With HSE06-D3(BJ)//r²SCAN+rVV10 with a ωB97M-V cluster correction, we obtain for the etch step (*Ge)SiI3 + I2(g) → *GeI + SiI4(g) (I2 breaking the last Si-Ge back bond) on Ge(111):H (1 H per top Ge) (simulation cell of 1.25 nm²) (remark: r2SCAN+rVV10 missed its lab check on barriers; a lower path may exist) an activation barrier (from the adsorbed state) of 2.15 eV, a transition-state energy (relative to the separated reactants) of 1.57 eV, a reverse barrier (from the adsorbed products) of 3.32 eV and an overall barrier (largest rise from any state to a later one, desorption included) of 2.15 eV.

With r²SCAN+rVV10//PBE0-D3(BJ), we obtain for the gas-phase reaction Mo(CH2CHCH2)4 → Mo(CH2CHCH2)2(CH2CHCH) + CH3CHCH2 (remark: the same calculation in ωB97M-V missed its lab check on main-group barriers) an activation enthalpy at 298 K (one step) of 220.4 kJ/mol.

Calculations on gas-phase negative ion formation via e⁻ + VOCl → VCl⁻ + O with CCSD(T)//ωB97X-D3(BJ) (remark: not checked against measurements; some of this molecule's thresholds have a large triples correction) yield a thermochemical threshold energy at 0 K of 5.51 eV.

Calculations on the electron-induced heterolysis Zr(SH)₂ → Zr(SH)⁺ + SH⁻ in the gas phase with PBE0-D3(BJ)//ωB97X-D3(BJ) (remark: not checked against measurements; a ground state's spin is unsure) yield a thermochemical threshold energy at 0 K of 8.29 eV.